Computed values

Crystal  Space group  Case  Theory  Remark  Result
initially bare Cu(111), then modified (added H: 9.1 per nm²)  -  recoil ejection of CuH from the surface, kick along the outward normal to the group CuH as a whole with ligands that it shared with its neighbours, which has 9 Cu-Cu, 1 Cu-H and 2 H-Cu bonds to the surface and whose Cu lies 0.93 Å below the highest atom, 0.66 nm² cell at 0 K  RPBE on r²SCAN geometries  the same calculation in r2SCAN missed its lab check on differences between elements' cohesive energies  rigid separation energy of neutral CuH from the surface (no atoms relaxed) 3.57 eV
reaction Ru(Me-amd)2(CO)2* → Ru(Me-amd)(CO)2* + Me-amd* on Ru(10-15) precovered with 10.6 B per nm²  -  1.69 nm² cell, Me-amd: N,N'-dimethylacetamidinate  RPBE//rev-vdW-DF2  the surface itself rearranges; the search may have missed a lower arrangement of the layer; only an estimate, as no saddle converged  transition-state energy referenced to the vapor-phase reactant -0.70 eV
sublimation Al2(C8H15N2)2(Et)4(s) → Al2(C8H15N2)2(Et)4(g) (C8H15N2 has SMILES CCC(C)N=C1CCC[N-]1)  -  molecular crystal, space group P21/c, 2 formula units per primitive cell  rev-vdW-DF2  this method missed its lab check on differences between like compounds  ZPE(gas) − ZPE(crystal) -2.6 kJ/mol
a-InGaZnO4 model prepared by cooling at 3 K/ps  -  O atom (bonded to 1 In and 2 Ga; 2.58 Å from the defect) at an O vacancy with one H 2.3 Å away (charge -1; as H on metal; the missing O was bonded to 2 In and 1 Ga; the metals nearest to the vacant site are Ga at 1.4 Å, In at 1.8 Å, In at 2.2 Å, Ga at 3.3 Å and Zn at 3.5 Å)  r2SCAN meta-GGA  such values missed their lab check; a learned potential made the glass; metals trap two of the electrons, and in HSE06 such forms are almost never as stable as charge +1  C_Q(¹⁷O) 6.35 MHz; EFG asymmetry parameter η 0.18
V_N defect in the interface region of HfO2 on GaN(0001)  -  1.5 Å into the GaN from interface 1, the Ga face, (0001), of GaN against HfO2, at a site bonded to 4 Ga  HISS  one site in one model; a metastable level in HSE06; the defect moves or rebonds away from this site; includes a wider rearrangement of the stack; the same calculation in HSE06 missed its lab check  (+2/+1) charge transition level above the VBM of GaN 1.84 eV
C  Fd-3m  N on C's site, net spin 0 μB at charge +1 and 1 μB at charge 0  HSE06 hybrid DFT  -  offset ΔQ of the potential energy curve minima for charge states +1 and 0 1.43 amu^½ Å; maximum atomic displacement between charge states +1 and 0 0.25 Å
zircon-type ZrSiO4  -  B(Zr), with the pure elements as reservoirs  r²SCAN with HSE06 band edges  not checked against measurements  energy of defect formation with the Fermi level at the gap centre 8.42 eV; most stable charge state with the Fermi level at midgap -1 e
am-Al2O3 with a surface F concentration of 7.2 at./nm²  -  Cl atom (in Cl2HSi; bonded to Si; one of 2 alike) of reacted SiHCl3 (split into Cl2HSi (on O) and Cl (on Al)), coverage 0.90 per nm²  PBEsol ΔSCF on r²SCAN+rVV10 geometries  its lab check passed, but had no case like this; one small patch, and a learned potential made the glass; the surface is metastable, as it has a lower form; other products may be lower  BE(Cl 2p3/2) relative to E_vac of the surface prior to adsorption (single-line experimental calibration) 206.08 eV